{"formula": "triclinic YbMoO₄Cl", "sg": "P-1", "xc": "r²SCAN", "conduction-band effective mass at 5° from [011] [mₑ]": 30, "conduction-band effective mass at 12° from [01−1] [mₑ]": 49}
{"formula": "orthorhombic CaLa₂Zn₄Si₄", "sg": "Immm", "xc": "r²SCAN", "cell volume per atom [A^3/atom]": 20}
{"formula": "cubic CaPt₄Si₁₂", "sg": "Im-3", "xc": "r²SCAN", "V_zz(Ca) [×10²¹ V/m²]": 0.00, "V_zz(Si) [×10²¹ V/m²]": 1.42, "quadrupole asymmetry parameter for silicon": 0.63}
{"formula": "CrSnO4", "sg": "I-4m2", "xc": "r2SCAN+U", "mean atoms-in-molecules (AIM) charge on Cr [e]": 2.09, "mean atoms-in-molecules (AIM) charge on Sn [e]": 2.63, "mean atoms-in-molecules (AIM) charge on O [e]": -1.18}